HSE06 on r2SCAN+rVV10 geometries predicts that a freestanding (001)-oriented ZrO₂ thin film 6 cation layers thick, cut from the ferroelectric orthorhombic Pca2_1 phase (polar axis c, with 1 × (O²⁻ added on the positive face and O²⁻ taken off on the negative face) per 27 Å² cell, faces named by its polarization as cut) (remark: not checked against measurements; the film left that phase as it relaxed, and what it became depends on the search; rough, as the bare film leaves this phase) has a surface charge-pair formation energy E_f with respect to the clean film (per pair, negative when favoured) of 0.000 eV.

PBEsol on r2SCAN+rVV10 geometries predicts that a freestanding (101)-oriented HfO₂ thin film 8 cation layers thick, cut from the ferroelectric orthorhombic Pca2_1 phase (1 O²⁻ relocated to the positive face from the negative face for every 73 Å², 1 by 2 surface cell, polar direction parallel to c) (remark: not checked against measurements; the bare film is only metastable) has a surface charge-pair formation energy E_f with respect to the clean film (per pair, negative when favoured) of -1.719 eV.

LDA on r2SCAN+rVV10 geometries gives a freestanding Hf₀.₅Zr₀.₅O₂ membrane with (001) faces and 6 cation layers, derived from the tetragonal P42/nmc polymorph (indexed using lattice parameters 3.6, 3.6 and 5.2 Å, alternating planes of hafnium and zirconium, uptake of 2 HCl per 26 Å² cell on each face) (remark: not checked against measurements; the bare film is only metastable) a binding energy per adsorbed HCl relative to the pristine film (negative for favorable binding) of -1.752 eV.